DFT results

amorphous SiO2 with 4.1 OH per nm², tricarbonyl(cycloheptatriene)molybdenum adsorbed on a full inhibitor layer of butylphosphonic acid (bound by BuPO3H2 + OH* → PC4H10O3* + H2O; 3.4 per nm²), 1.45 nm² cell
functional: HSE06-D3(BJ)//r²SCAN+rVV10
remark: not checked against measurements; one patch of a glass that a learned potential made; the slab has a lower form
E_ads of the molecule (negative = bound): -0.78 eV

bare Cu(111), tetraisopropoxohafnium adsorbed on a full inhibitor layer of butanethiol (bound by BuSH → C4H9S* + ½ H2; 6.1 per nm²), less one molecule per cell,, 1.48 nm² cell
functional: optB88-vdW//r²SCAN+rVV10
remark: not checked against measurements
E_ads of the molecule (negative = bound): -1.26 eV

pristine amorphous HfO2, tetrakis(ethylmethylamido)hafnium adsorbed, simulation cell cross-section 1.19 nm²
functional: ωB97M-V//r²SCAN+rVV10
remark: not checked against measurements; crowded by its periodic images; one patch of a glass that a learned potential made; the adsorbed molecule has a nearly broken bond
E_ads of the molecule (negative = bound): -3.98 eV

bare Ru(0001), RuO4 adsorbed on a full inhibitor layer of C6H6 (bound by C6H6 → C6H6*; 2.5 per nm²), less one molecule per cell,, 1.57 nm² cell
functional: r²SCAN+rVV10
remark: not checked against measurements
E_ads of the molecule (negative = bound): -4.82 eV

a-WO3 with 4.1 OH/nm² (W native oxide model), Hf(NO3)4 adsorbed, simulation cell cross-section 1.46 nm²
functional: r²SCAN+rVV10
remark: not checked against measurements; one patch of a glass that a learned potential made
E_ads of the molecule (negative = bound): -1.47 eV

bare W(110), MoOF4 adsorbed, 1.13 nm² cell
functional: rev-vdW-DF2//r²SCAN+rVV10
remark: this method missed its lab check on desorption; the adsorbed molecule has a nearly broken bond
E_ads of the molecule (negative = bound): -3.56 eV

θ-TaN(0001), with a full layer of NH in the places of the next N, HfCl4 adsorbed, 0.89 nm² cell
functional: RPBE//r²SCAN+rVV10
remark: not checked against measurements; its electronic state is in doubt
E_ads of the molecule (negative = bound): 0.57 eV

a-Si3N4 surface bearing 4.3 NH2 groups and 4.3 NH groups per nm², dicarbonyl(cyclopentadienyl)(ethyl)ruthenium adsorbed on a full inhibitor layer of acetic acid (bound by AcOH + NH2* → C2H3O2* + NH3; 4.3 per nm²), simulation cell cross-section 1.16 nm²
functional: rev-vdW-DF2//r²SCAN+rVV10
remark: not checked against measurements; one patch of a glass that a learned potential made; the slab has a lower form
E_ads of the molecule (negative = bound): -0.73 eV

bare (100) face of TiN, MoO2Br2 adsorbed on a full inhibitor layer of acetic acid (bound by AcOH → C2H3O2* + ½ H2; 5.6 per nm²), simulation cell cross-section 1.78 nm²
functional: optB88-vdW//r²SCAN+rVV10
remark: not checked against measurements; the adsorbed precursor is ionized, so this holds only at about one per cell
E_ads of the molecule (negative = bound): -0.85 eV

clean molybdenum (110) surface, TaCl5 adsorbed on a full inhibitor layer of butanethiol (bound by BuSH → C4H9S* + ½ H2; 5.9 per nm²), less one molecule per cell,, simulation cell cross-section 1.54 nm²
functional: optB88-vdW//r²SCAN+rVV10
remark: not checked against measurements; its electronic state is in doubt; the adsorbed precursor is ionized, so this holds only at about one per cell
E_ads of the molecule (negative = bound): -0.84 eV

Si(100)-(2×1), with one H on each dimer atom, tricarbonyl(trimethylenemethane)ruthenium adsorbed on a full inhibitor layer of butylphosphonic acid (bound by BuPO3H2 + H* → PC4H10O3* + H2; 5.1 per nm²), less one molecule per cell,, 1.18 nm² cell
functional: r²SCAN+rVV10
remark: not checked against measurements
E_ads of the molecule (negative = bound): -0.62 eV

amorphous Al2O3 with 7.2 OH/nm², MoO2Cl2 adsorbed on a full inhibitor layer of dichlorodimethylsilane (bound by SiMe2Cl2 + H* → SiC2H6Cl* + HCl; 3.6 per nm²), simulation cell cross-section 1.11 nm²
functional: rev-vdW-DF2//r²SCAN+rVV10
remark: not checked against measurements; one patch of a glass that a learned potential made; the slab has a lower form
E_ads of the molecule (negative = bound): -0.38 eV